Computed values

We ran r²SCAN on a neutral P vacancy (next to 2 Al and 2 In) in In2GaAl3P6 (space group C2) (36-atom cell, from the pure elements) and found that its formation energy E_f is 3.29 eV.
We ran GGA-PBEsol on neutral antisite selenium on the tellurium sublattice (SeTe) in Zn4S2SeTe (space group P-4m2, No. 115) (32-atom cell, chemical potentials of the pure elements) and found that its formation energy E_f is -0.72 eV.
We ran r²SCAN on neutral antisite sulfur on the tellurium sublattice (STe) (next to 2 Nb and 1 W) in a sheet of NbWS2Te2 (36-atom cell, chemical potentials of the pure elements) and found that its formation energy E_f is -1.15 eV.
When a neutral Ga vacancy (5-fold site) in Y2Pt4InGa3 (space group P-4m2) (30-atom cell, from the pure elements) is calculated with GGA-PBEsol, the formation energy E_f is 2.06 eV.
When a neutral Ge vacancy (site 3 of 4) in SnSi7Ge8 (space group Amm2) (32-atom cell, from the pure elements) is calculated with PET-MAD-S 1.6 (machine-learned potential), the formation energy E_f is 2.82 eV.
When neutral carbon at an interstitial site (C_i) in Ru6Pt (space group C2/m, No. 12) (35-atom simulation cell, Ru-rich chemical potentials) is calculated with r2SCAN+SOC (remark: doubtful: it includes the strain energy of another functional's geometry), the formation energy E_f is 0.33 eV.
When a neutral copper interstitial (Cu_i) in SrMgCu10 (space group Pmmm, No. 47) (24-atom cell, chemical potentials of the pure elements) is calculated with r²SCAN (remark: doubtful: a reported test of magnetic order or of stability may not show what is said of it), the formation energy E_f is 0.19 eV.
We ran LDA on neutral oxygen at an interstitial site (O_i) in NiCu3 (space group C2/m, No. 12) (32-atom simulation cell, Ni-rich chemical potentials) (remark: doubtful: it includes the strain energy of another functional's geometry) and found that its formation energy E_f is -0.39 eV.